Calculated properties

According to r2SCAN, intermetallic Th3Pt (Pnma) has a density of 12.66 g/cm³, an energy above competing phases of 47 meV/atom, a cohesive energy of 6.48 eV/atom and a states at Fermi level of 1.22 per eV per atom.

According to r2SCAN, potassium palladium selenide (KPd6Se2) (P4/mmm) has a bulk modulus of 61 GPa.

According to strained cells' levels (r²SCAN, without spin-orbit coupling), tantalum nickel sulfide (Ta2Ni3S8) (Pbam) has a holes' deformation potential of 1.6 eV.

At the r2SCAN level, beryllium indium aluminum telluride (BeInAlTe4) (I-4) shows a density of 5.08 g/cm³, an energy above competing phases of -1 meV/atom and a cohesive energy of 3.19 eV/atom.

At the r2SCAN level, intermetallic Mg5CuAu6 (Immm) shows a net magnetic moment of 0.00 μB per atom.

At the r²SCAN+U level, olivine-type CaMnO4Si shows a bulk modulus of 110 GPa.

At the r2SCAN level, sodium aluminum rhodium oxide (Na2AlRhO4) (C2/m) shows a bulk modulus of 142 GPa.

At the HSE06 level, cadmium beryllium selenide (Cd4BeSe5) (I-4) shows a net magnetic moment of 0.00 μB per atom.